trigonal HfZrCl<sub>6</sub> (No. 149), P = 4.5 GPa
functional: PBE+D3(BJ)
mean atomic volume: 21 A^3/atom

YSc2InN4 (Pmm2), -2% biaxial strain in the (001) plane
functional: r2SCAN meta-GGA
mean atomic volume: 12 A^3/atom

tetragonal ScGaAl<sub>2</sub>N<sub>4</sub> (No. 111), P = 10 GPa
functional: DFT (PBE)
mean atomic volume: 11 A^3/atom

trigonal Ag<sub>2</sub>CuSn (No. 156), P = 8 GPa
functional: DFT (PBEsol)
mean atomic volume: 16 A^3/atom